Calculated properties

LDA predicts that WMo3S8 (Pmm2, No. 25) has a hole eff. mass (directional harmonic avg.) of 0.702 m_e.